{"compound": "gaseous Pt(triaz)2", "system": "triaz: 1,3-diisopropyltriazenido", "method": "ωB97M-V//PBE0-D3(BJ)", "ground-state spin multiplicity": 1}
{"compound": "gaseous MoO2(NEtMe)⁺", "system": "cation of: (ethylmethylamido)dioxomolybdenum", "method": "ωB97M-V//ωB97X-D3(BJ)", "spin multiplicity of the ground state": 1}
{"compound": "gaseous Ru(allyl)2(CO)2", "method": "ωB97M-V//PBE0-D3(BJ)", "ground-state spin multiplicity": 1}
{"compound": "gaseous Rh(hfac)(cod)⁻", "system": "anion of: (1,5-cyclooctadiene)(hexafluoroacetylacetonato)rhodium", "method": "ωB97M-V//ωB97X-D3(BJ)", "spin multiplicity of the ground state": 2}
{"compound": "gaseous CFCl", "system": "name: chlorofluoromethylene", "method": "ωB97M-V//ωB97X-D3(BJ)", "spin multiplicity of the ground state": 1}
{"compound": "gaseous OsMe3", "system": "name: trimethylosmium", "method": "ωB97M-V//ωB97X-D3(BJ)", "spin multiplicity of the ground state": 2}
{"compound": "gaseous NFCl⁺", "system": "cation of: chlorofluoronitrogen", "method": "ωB97M-V//ωB97X-D3(BJ)", "spin multiplicity of the ground state": 1}
{"compound": "gaseous AlMe(NMe3)", "system": "name: methyl(trimethylamine)aluminium", "method": "ωB97M-V//ωB97X-D3(BJ)", "spin multiplicity of the ground state": 1}
{"compound": "gaseous ReO2⁻", "system": "anion of: rhenium dioxide", "method": "ωB97M-V//ωB97X-D3(BJ)", "spin multiplicity of the ground state": 3}
{"compound": "gaseous NiCl2(C2H4)", "method": "ωB97M-V//PBE0-D3(BJ)", "ground-state spin multiplicity": 3}
{"compound": "gaseous V(SH)⁺", "system": "cation of: (sulfanyl)vanadium", "method": "ωB97M-V//ωB97X-D3(BJ)", "spin multiplicity of the ground state": 4}
{"compound": "gaseous Mn(OH)2⁺", "system": "cation of: dihydroxomanganese", "method": "ωB97M-V//ωB97X-D3(BJ)", "spin multiplicity of the ground state": 5}
{"compound": "gaseous Si(SiCl3)⁻", "system": "anion of: (trichlorosilyl)silicon", "method": "ωB97M-V//ωB97X-D3(BJ)", "spin multiplicity of the ground state": 3}
{"compound": "gaseous NiHF⁺", "system": "rearranged, cation of: fluorohydridonickel", "method": "ωB97M-V//ωB97X-D3(BJ)", "spin multiplicity of the ground state": 2}
{"compound": "gaseous OsH2⁻", "system": "anion of: osmium dihydride", "method": "ωB97M-V//ωB97X-D3(BJ)", "spin multiplicity of the ground state": 4}
{"compound": "gaseous Mo(allyl)2⁺", "system": "cation of: bis(allyl)molybdenum", "method": "ωB97M-V//ωB97X-D3(BJ)", "spin multiplicity of the ground state": 4}
{"compound": "gaseous MoCl4I⁺", "system": "cation of: tetrachloroiodomolybdenum", "method": "ωB97M-V//ωB97X-D3(BJ)", "remark": "a ground state's spin is unsure", "spin multiplicity of the ground state": 1}
{"compound": "gaseous In(iPrCp)", "method": "ωB97M-V//PBE0-D3(BJ)", "ground-state spin multiplicity": 1}
{"compound": "gaseous In(iPr-fmd)2⁺", "system": "cation of: bis(N,N'-diisopropylformamidinato)indium", "method": "ωB97M-V//ωB97X-D3(BJ)", "spin multiplicity of the ground state": 1}
{"compound": "gaseous RhCp(PMe3)⁺", "system": "cation of: (cyclopentadienyl)(trimethylphosphine)rhodium", "method": "ωB97M-V//ωB97X-D3(BJ)", "spin multiplicity of the ground state": 2}
{"compound": "gaseous In(tfac)", "system": "tfac: trifluoroacetylacetonato", "method": "ωB97M-V//PBE0-D3(BJ)", "ground-state spin multiplicity": 1}
{"compound": "gaseous mmp⁻", "system": "anion of: 1-methoxy-2-methyl-2-propoxyl radical", "method": "ωB97M-V//ωB97X-D3(BJ)", "spin multiplicity of the ground state": 1}
{"compound": "gaseous Y(OMe)", "system": "name: methoxoyttrium", "method": "ωB97M-V//ωB97X-D3(BJ)", "spin multiplicity of the ground state": 1}
{"compound": "gaseous Hf(NMe2)3⁻", "system": "anion of: tris(dimethylamido)hafnium", "method": "ωB97M-V//ωB97X-D3(BJ)", "remark": "more diffuse functions might bind the anion more", "spin multiplicity of the ground state": 1}